DFT results

[PBEsol] Au3Sn (space group No. 225) (remark: without LO-TO splitting): highest zone-center phonon frequency = 109 cm-1
[PET-OMat-S (machine-learned potential)] CdBr2, two-dimensional (2D) nanosheet, +0.75% biaxial strain in its plane (remark: without LO-TO splitting): highest zone-center phonon frequency = 164 cm-1
[MACE-MPA-0 (machine-learned potential)] MgZn3S3Te (space group No. 156), -1.5% uniaxial strain along [11-20] (remark: without LO-TO splitting): highest zone-center phonon frequency = 336 cm-1
[r2SCAN] B2 MgTl, +1.5% biaxial strain in the (001) plane (remark: without LO-TO splitting): highest zone-center phonon frequency = 147 cm-1
[r2SCAN] WS3 (space group No. 221), +2.4% biaxial strain in the (111) plane, other dimensions held (remark: without LO-TO splitting): highest zone-center phonon frequency = 312 cm-1
[r2SCAN] ordered Hf0.5Zr0.5O2 (space group No. 166), at 6 GPa (remark: without LO-TO splitting): highest zone-center phonon frequency = 617 cm-1
[SevenNet-0 (machine-learned potential)] Ag3BS3 (space group No. 167) (remark: doubtful: it relaxed to a cell whose proportions differ from the given one's by over 8%; without LO-TO splitting): highest zone-center phonon frequency = 719 cm-1
[SevenNet-0 (machine-learned potential)] NiCu2Al (space group No. 216) (remark: without LO-TO splitting): highest zone-center phonon frequency = 273 cm-1
[PBEsol] YGaN2 (space group No. 141) (remark: without LO-TO splitting): highest zone-center phonon frequency = 632 cm-1
[Stillinger-Weber (force field)] WS2, sheet, +1.5% biaxial strain in its plane (remark: without LO-TO splitting): highest zone-center phonon frequency = 487 cm-1
[Tersoff (force field)] 4H-Ge, +1.8% shear strain between [1-100] and [11-20] (remark: without LO-TO splitting): highest zone-center phonon frequency = 334 cm-1; vs measured: unstrained Ge (diamond, Fd-3m): highest zone-centre phonon = 300.6 cm⁻¹ (Raman)
[PET-OMat-S (machine-learned potential)] ordered Zr0.5Hf0.5N (space group No. 187) (remark: without LO-TO splitting): highest zone-center phonon frequency = 625 cm-1